DFT results

[LDA] AsIn₃N₂ (space group I-4m2, tetragonal): DOS within ~0.2 eV of EF = 0.176 states/eV per atom
[HSE06] Al₄Ge₂LaNi (space group R-3m, rhombohedral), (0001)-plane biaxial strain: +1%: DOS within ~0.2 eV of EF = 0.176 states/eV per atom, elastic strain energy = 2.442 meV atom⁻¹, average in-plane stress (σxx + σyy)/2 (tensile > 0) = 1.929 GPa